Crystal, Symmetry, Case, Method, Remark, Highest power factor over relaxation time (300 K) [×10¹⁰ W/(m K² s)], Highest power factor over relaxation time (600 K) [×10¹⁰ W/(m K² s)], Highest power factor over relaxation time (900 K) [×10¹⁰ W/(m K² s)]
K3NaCr2O8, P-3m1, electrons, HSE06+SOC, "The electrons are so heavy that they may hop rather than move in bands, which the calculation assumes", 10, 11, 9.5
BaSr₃Ca₂Mo₂O₁₂, "R3m, #160", CB electrons, r²SCAN+SOC, -, 19, 42, 53